monoclinic dysprosium chloride (C2/m) was studied in DFT (r2SCAN), where its incompressibility equals 9 GPa.
Within r²SCAN+rVV10, Th2Se3 (Pnma) is found to have a cell volume per atom of 26.1 Å³ per atom.
monoclinic bismuth dioxide (C2/c) was studied in r²SCANh (remark: without LO-TO splitting), where its highest-frequency Γ mode without LO–TO splitting equals 683 cm⁻¹.
ZnInAlS4 (I-4) was studied in hybrid DFT (HSE06), where its calculated bandgap energy equals 3.29 eV.
Within DFT (r2SCAN), orthorhombic In5Ge (indium germanide) (Cmmm) is found to have a net spin moment of 0.00 Bohr magnetons per atom.
Within r²SCAN+rVV10, the (0001) surface plane of hexagonal HgP2 (mercury phosphide) (P63/mmc) is found to have a surface energy of 0.23 J/m2.
The (111) surface plane of monoclinic Sr2Al2Si3 (strontium aluminum silicide) (C2/m) was studied in DFT (r2SCAN), where its E_vac − E_F equals 3.23 eV.
Within DFT (r2SCAN), the (211) surface plane of tetragonal La-Mg-Ag compound LaMg4Ag2 (P42/mnm) is found to have an E_vac − E_F of 3.67 eV.
trigonal lithium hexafluorozirconate (P-31m) was studied in r²SCAN+D4, where its incompressibility equals 68 GPa.
orthorhombic barium orthosilicate (Pnma) was studied in DFT (r2SCAN), where its electronic dielectric permittivity ε_el (r2SCAN meta-GGA) equals 3.37.
Within BSE on r²SCAN, orthorhombic K2CuP (potassium copper phosphide) (Cmcm) is found to have a X-ray linear dichroism (XLD) at the phosphorus K edge of 0.15 Mb and an energy of the first P K-edge peak below the conduction band minimum (BSE) of -0.6 eV.
Within DFT (r2SCAN), Rh3ZnB (Pm-3m) is found to have a mass density of 9.73 g/cm^3, a cohesive energy E_c of 5.02 eV atom⁻¹ and a DOS at the Fermi level of 0.736 per eV per atom.
monoclinic Ti3BiTe (titanium bismuth telluride) (P21/m) was studied in DFT (r2SCAN), where its largest atom-resolved magnetic moment equals 1.02 Bohr magnetons, its magnetization equals 0.00 T, its magnitude of the spin polarization at the Fermi level equals 0.00 % and its energy by which FM order is favored over the best competing order equals -19 meV per magnetic atom.
Within r²SCAN, from the optical spectrum, hexagonal Hf-Ta-Pt compound HfTaPt6 (P63/mmc) is found to have a Drude plasma energy ħω_p of 2.46 eV.
Within DFT (r2SCAN), the (01-11) surface plane of trigonal Co-Al compound Co2Al3 (P-3m1) is found to have a surface energy of 1.93 J/m2.
Within DFT (r2SCAN), orthorhombic SrCaGe (strontium calcium germanide) (Pnma) is found to have a lattice thermal conductivity κ_a at 300 K from r2SCAN BTE calculations of 1.71 W/m·K, a lattice thermal conductivity along the b axis at 300 K (BTE, r2SCAN) of 1.89 W/m·K, a c-axis lattice thermal conductivity at 300 K from the Boltzmann transport equation with r2SCAN of 1.88 W/m·K, a phonon MFP at 50% of cumulative κ_L at 300 K from the Boltzmann transport equation with r2SCAN of 17.9 nm, a directionally averaged lattice thermal conductivity κ_l at 300 K for a monoisotopic composition (Peierls–Boltzmann equation, r2SCAN) of 1.86 W/m·K and a r2SCAN BTE 4ph share of heat-carrying phonon scattering at T = 300 K of 9.9 %.